First-principles data

an interstitial O2 molecule in amorphous In-Ga-Zn oxide (In:Ga:Zn = 2:3:1), at a site beside a void where it rests at charge 0 as a triplet O2 molecule, with O bonded to no metal, and O bonded to no metal; hybrid DFT (HSE06) (remark: a learned potential made the glass; not checked against measurements, and a related check on crystals missed; one site in one model; includes a lasting rearrangement of the glass); transition level below conduction band (0/-2): 0.86 eV; transition level below conduction band (-1/-2): 0.88 eV
one Cl atom replacing one O atom in a-InGaZnO4, at an O site originally bonded to Ga at 1.92 Å, Zn at 1.94 Å, Zn at 1.99 Å, Zn at 2.06 Å; HISS (remark: a learned potential made the glass; not checked against measurements; one site in one model); transition level below conduction band (+1/-1): -0.91 eV
STHs (O-O peroxide defect, q = +2) in a-In-Zn-O (In/Zn = 5/1), on atoms within a few Å of an O site at the top of the valence band, originally bonded to Zn at 1.97 Å, Zn at 1.98 Å, In at 2.18 Å, Zn at 2.19 Å, In at 2.61 Å; hybrid DFT (HSE06) (remark: a learned potential made the glass; not checked against measurements, and a related check on crystals missed; one site in one model); transition level below conduction band (+2/0): 0.92 eV; transition level above valence band (+2/0): 0.86 eV
N-for-O substitution in amorphous Ga-Zn oxide with 5 Ga to every 1 Zn, at an O site originally bonded to Ga at 1.86 Å, Ga at 1.89 Å, Ga at 1.98 Å; HISS (remark: a learned potential made the glass; not checked against measurements, and a related check on crystals missed; one site in one model; may include the glass's own relaxation); transition level below conduction band (+1/-1): 2.19 eV; transition level above valence band (+1/-1): 2.20 eV
O_i defect in amorphous Ga-Zn oxide, cation ratio Ga:Zn = 2:1, at a site where it rests at charge 0 as a peroxide ion, with O bonded to Ga at 1.92 Å, Zn at 1.96 Å, and O bonded to Ga at 1.87 Å; HISS (remark: a learned potential made the glass; not checked against measurements, and a related check on crystals missed; a single hole may be bound too weakly; one site in one model; a lower form of another sort isn't counted); transition level below conduction band (0/-1): 1.91 eV; transition level below conduction band (-1/-2): 2.67 eV; transition level above valence band (0/-1): 1.79 eV; transition level above valence band (-1/-2): 1.03 eV
N-for-O substitution in amorphous In-Ga oxide with 1 In to every 1 Ga, at an O site originally bonded to Ga at 1.89 Å, Ga at 1.92 Å, In at 2.16 Å, Ga at 2.20 Å; DFT (r2SCAN) (remark: a learned potential made the glass; not checked against measurements, and a related check on crystals missed; a single hole may be bound too weakly; one site in one model; includes a lasting rearrangement of the glass); transition level below conduction band (+1/0): 0.69 eV; transition level above valence band (+1/0): 1.06 eV
substitutional Cl at the O site in a-InGaZnO with In:Ga:Zn = 1:4:1, at an O site originally bonded to Zn at 1.96 Å, Zn at 1.98 Å, Ga at 2.02 Å, In at 2.17 Å; HSE06 (relaxed in HSE06) (remark: a learned potential made the glass; not checked against measurements; one site in one model); transition level below conduction band (+1/-1): -0.53 eV
an O vacancy in amorphous In-Zn oxide (In:Zn = 1:2), 156-atom sample no. 5; HISS (remark: a learned potential made the glass; not checked against measurements); transition level below conduction band (+2/0, between each charge's most stable site): 0.09 eV
oxygen vacancy in amorphous gallium–zinc oxide (Ga:Zn atomic ratio 1:5), 150-atom sample no. 6; HSE06 (relaxed in HSE06) (remark: a learned potential made the glass; not checked against measurements; the RPA puts such levels lower in energy; corrected for the glass's own relaxation); transition level below conduction band (+2/0, between each charge's most stable site): -0.04 eV
interstitial O in a non-crystalline In-Ga-Zn mixed oxide (In:Ga:Zn = 5:1:6 by moles of metal), at a site where it rests at charge 0 as a peroxide ion, with O bonded to Ga at 1.88 Å, In at 2.37 Å, and O bonded to Zn at 2.01 Å, Zn at 2.12 Å, In at 2.36 Å; HSE06 (relaxed in HSE06) (remark: a learned potential made the glass; not checked against measurements, and a related check on crystals missed; the RPA puts such levels lower in energy; one site in one model; includes a lasting rearrangement of the glass); transition level below conduction band (0/-2): 0.95 eV
an interstitial O2 molecule in amorphous In-Ga-Zn oxide (In:Ga:Zn = 1:1:2), at a site beside a void where it rests at charge 0 as a triplet O2 molecule, with O bonded to no metal, and O bonded to no metal; HISS (remark: a learned potential made the glass; not checked against measurements, and a related check on crystals missed; one site in one model; includes a lasting rearrangement of the glass); transition level below conduction band (0/-2): 1.33 eV; transition level below conduction band (-1/-2): 1.62 eV
interstitial O in a non-crystalline In-Ga-Zn mixed oxide (In:Ga:Zn = 10:1:1 by moles of metal), at a site where it rests at charge 0 as a peroxide ion, with O bonded to In at 2.23 Å, In at 2.25 Å, and O bonded to Zn at 1.97 Å, In at 2.26 Å, In at 2.41 Å; HSE06 (relaxed in HSE06) (remark: a learned potential made the glass; not checked against measurements, and a related check on crystals missed; the RPA puts such levels lower in energy; one site in one model); transition level below conduction band (0/-2): 0.42 eV
substitutional N at the O site in a-InGaZnO with In:Ga:Zn = 2:1:1, at an O site originally bonded to In at 2.02 Å, In at 2.06 Å, In at 2.12 Å; HSE06 (relaxed in HSE06) (remark: a learned potential made the glass; not checked against measurements, and a related check on crystals missed; one site in one model); transition level below conduction band (+1/0): 0.36 eV; transition level below conduction band (0/-1): 0.67 eV; transition level above valence band (+1/-1): 1.68 eV; transition level above valence band (+1/0): 1.84 eV; transition level above valence band (0/-1): 1.52 eV
substitutional F at the O site in a-InGaZnO with In:Ga:Zn = 3:1:1, at an O site originally bonded to Zn at 1.91 Å, In at 2.02 Å, In at 2.03 Å; DFT (r2SCAN) (remark: a learned potential made the glass; not checked against measurements; one site in one model; the ion has left its site, so it's more like an interstitial near a neutral vacancy; in a larger cell the conduction band may take its electrons; includes a lasting rearrangement of the glass); transition level below conduction band (+1/-1): -1.29 eV
substitutional F at the O site in a-InGaZnO with In:Ga:Zn = 1:2:1, at an O site originally bonded to Zn at 1.93 Å, Zn at 1.94 Å, Zn at 2.01 Å, Ga at 2.02 Å; DD-PBE0 (remark: a learned potential made the glass; not checked against measurements; one site in one model); transition level below conduction band (+1/-1): -0.32 eV
interstitial O in a non-crystalline In-Ga-Zn mixed oxide (In:Ga:Zn = 2:1:2 by moles of metal), at a site where it rests at charge 0 as a peroxide ion, with O bonded to Zn at 2.10 Å, In at 2.20 Å, In at 2.21 Å, and O bonded to In at 2.28 Å, In at 2.41 Å, In at 2.51 Å; DD-PBE0 (remark: a learned potential made the glass; not checked against measurements, and a related check on crystals missed; one site in one model); transition level below conduction band (0/-2): 1.25 eV; transition level above valence band (0/-2): 1.99 eV
N-for-O substitution in amorphous Ga-Zn oxide with 1 Ga to every 2 Zn, at an O site originally bonded to Zn at 1.90 Å, Zn at 1.92 Å, Zn at 1.95 Å, Zn at 2.04 Å; HISS (remark: a learned potential made the glass; not checked against measurements, and a related check on crystals missed; a single hole may be bound too weakly; one site in one model); transition level below conduction band (+1/0): 2.00 eV; transition level below conduction band (0/-1): 1.49 eV; transition level above valence band (+1/0): 1.81 eV; transition level above valence band (0/-1): 2.32 eV
substitutional N at the O site in a-InGaZnO with In:Ga:Zn = 4:1:1, at an O site originally bonded to In at 2.05 Å, In at 2.18 Å, In at 2.26 Å, In at 2.46 Å; DFT (r2SCAN) (remark: a learned potential made the glass; not checked against measurements, and a related check on crystals missed; the RPA puts such levels lower in energy; one site in one model); transition level below conduction band (+1/-1): 0.15 eV
F-for-O substitution in amorphous In-Zn oxide with 1 In to every 1 Zn, at an O site originally bonded to Zn at 1.95 Å, In at 2.07 Å, Zn at 2.08 Å, In at 2.14 Å; HISS (remark: a learned potential made the glass; not checked against measurements; one site in one model; the ion has left its site, so it's more like an interstitial near a neutral vacancy); transition level below conduction band (+1/-1): -1.11 eV
interstitial O in a non-crystalline In-Ga-Zn mixed oxide (In:Ga:Zn = 2:1:3 by moles of metal), at a site where it rests at charge 0 as a peroxide ion, with O bonded to Zn at 2.14 Å, In at 2.27 Å, In at 2.34 Å, and O bonded to Zn at 2.06 Å, Zn at 2.07 Å, Ga at 2.23 Å; hybrid DFT (HSE06) (remark: a learned potential made the glass; not checked against measurements, and a related check on crystals missed; a single hole may be bound too weakly; one site in one model; includes a lasting rearrangement of the glass); transition level below conduction band (-1/-2): 0.66 eV; transition level above valence band (-1/-2): 1.56 eV
H-occupied O vacancy in amorphous In-Zn oxide with In:Zn = 1:3, mean over sites; hybrid DFT (HSE06) (remark: a learned potential made the glass; not checked against measurements; the RPA puts such levels lower in energy; some of its traps are shallow in r2SCAN, and may ionise in a larger cell); transition level below conduction band (+1/-1): -1.03 eV; transition level below conduction band (+1/-1, after any downhill hop at each charge): -1.09 eV
STHs (O-O peroxide defect, q = +2) in a-In-Ga-O (In/Ga = 3/1), on atoms within a few Å of an O site at the top of the valence band, originally bonded to Ga at 1.82 Å, In at 2.06 Å, In at 2.10 Å; hybrid DFT (HSE06) (remark: a learned potential made the glass; not checked against measurements, and a related check on crystals missed; one site in one model); transition level below conduction band (+2/0): 0.97 eV; transition level above valence band (+2/0): 1.31 eV
N-for-O substitution in amorphous In-Ga oxide with 1 In to every 2 Ga, mean over sites; DFT (r2SCAN) (remark: a learned potential made the glass; not checked against measurements, and a related check on crystals missed; a single hole may be bound too weakly); transition level below conduction band (+1/0): 0.89 eV; transition level below conduction band (0/-1): 0.84 eV; transition level above valence band (+1/0): 0.96 eV; transition level above valence band (0/-1): 1.00 eV
substitutional F at the O site in a-InGaZnO with In:Ga:Zn = 1:3:6, at an O site originally bonded to Ga at 1.87 Å, Ga at 1.95 Å, Zn at 1.99 Å, Zn at 2.33 Å; DD-PBE0 (remark: a learned potential made the glass; not checked against measurements; one site in one model); transition level below conduction band (+1/-1): -0.01 eV